Calculated properties

According to r2SCAN+U, Li4FeO5 (I4/m) has a maximum local magnetic moment of 2.81 Bohr magnetons, a net magnetization of 0.64 T, a spin polarization ratio at the Fermi energy (absolute value) of 81 % and an energy of the lowest non-ferromagnetic order relative to the ferromagnetic state of 31.3 meV per magnetic atom.
According to r²SCAN, Ca₃Mn₂O₇ (Cmc2₁, no. 36) has a maximal altermagnetic spin-splitting energy of 0.13 eV, an average altermagnetic (AM) splitting of opposite-spin bands of 0.014 eV and an energy by which the lowest altermagnetic ordering is favored over its best non-AM competitor of -0.1 meV per magnetic atom.
At the r²SCAN level, Li₃Ni₂Nb₃O₁₂ (R3, no. 146) (remark: the magnetic order is undecided) shows a net magnetization of 0.10 μB/atom.
According to r2SCAN+rVV10, BiZnO₂Br (P4mm, no. 99) has a net magnetization of 0.00 μB/atom.
According to r2SCAN+rVV10, CsInI₂ (Amm2, no. 38) has a volume per atom of 42.1 A^3/atom.
According to r²SCAN, BaNiGe₃ (I4mm, no. 107) has a volume per atom of 20.3 A^3/atom.
At the PBEsol level, cubic FeHfF₆ (remark: the magnetic order is undecided) shows a maximum local magnetic moment of 3.41 Bohr magnetons, a net magnetization of 0.35 T, a spin polarization ratio at the Fermi energy (absolute value) of 100 % and an energy of the lowest non-ferromagnetic order relative to the ferromagnetic state of -7 meV per magnetic atom.
According to r2SCAN+U, Ruddlesden–Popper SrGd₂Fe₂O₇ (P4₂/mnm, no. 136) has a calculated band gap of 2.86 eV.
According to r²SCAN, BaGeTeO₆ (P312, no. 149) has a bulk elastic modulus of 106 GPa.
According to r²SCAN, Lu2Pt3Si5 (Ibam) has a volume per atom of 16.6 A^3/atom.
At the r²SCAN level, LuCoGeSi (Cmcm) shows a volume per atom of 16.1 A^3/atom.
At the PBE level, Yb₂Pt (Pa-3, no. 205) shows a volume per atom of 28.4 A^3/atom.